DFT results

crystal, symmetry, functional, energy of mixing from In2Ga3As5 and In2Al3As5 in the C2 structure [meV/atom]
In2Al2GaAs5, C2, vdW-DF, 1.715